Calculated properties

Cd2SeTe (space group Pm), neutral Cd vacancy (site 4 of 6), 24-atom cell, from the pure elements
functional: hybrid DFT (HSE06)
remark: doubtful: it includes the strain energy of another functional's geometry
ΔEf: 3.9 eV

SnPbSe2 (space group No. 2), V_Se[0] defect (next to 4 Pb and 2 Sn), pure-element reservoirs, 32-atom supercell
functional: PET-OMAD-S (machine-learned potential)
ΔEf: 2.1 eV

InNi5Te (space group No. 123), H_i[0] defect, pure-element reservoirs, 28-atom supercell
functional: DFT-PBEsol
ΔEf: -0.1 eV

In6P5As (space group No. 6), V_P[0] defect (site 5 of 5), pure-element reservoirs, 24-atom supercell
functional: DFT (LDA)
remark: doubtful: it includes the strain energy of another functional's geometry
ΔEf: 2.6 eV

YK2SbS4 (space group No. 10), V_S[0] defect (next to 2 Sb and 1 Y), pure-element reservoirs, 32-atom supercell
functional: optPBE-vdW
remark: doubtful: it includes the strain energy of another functional's geometry
ΔEf: 2.9 eV

cubic BaSi2, Si_i[0] defect, Si-rich limit, 24-atom supercell
functional: rev-vdW-DF2
remark: doubtful: it includes the strain energy of another functional's geometry
ΔEf: 2.5 eV

MnRh6Pt (space group Pmmm), neutral H interstitial, 32-atom cell, from the pure elements
functional: DFT-PBEsol
ΔEf: 0.0 eV

Pd2CaP2 (space group No. 10), P_Pd[0] defect (site 2 of 2), pure-element reservoirs, 30-atom supercell
functional: DFT (r2SCAN)
ΔEf: 2.4 eV

CuAu4 (space group No. 12), H_i[0] defect, Au-rich limit, 30-atom supercell
functional: PET-MAD-S 1.6 (machine-learned potential)
remark: doubtful: it relaxed to a cell whose proportions differ from the given one's by over 8%
ΔEf: 0.8 eV

VMo3Ge5Si3 (space group Pm), neutral V-on-Mo antisite (site 1 of 3), 24-atom cell, from the pure elements
functional: r2SCAN+SOC
ΔEf: 0.3 eV

Ga3CoSc (space group No. 221), Sc_Ga[0] defect (14-fold site), pure-element reservoirs, 30-atom supercell
functional: r2SCAN-L
remark: doubtful: it includes the strain energy of another functional's geometry
ΔEf: -0.4 eV

Au4In7Bi (space group P-43m), neutral In vacancy (site 2 of 3), 24-atom cell, from the pure elements
functional: SOGGA
ΔEf: 1.2 eV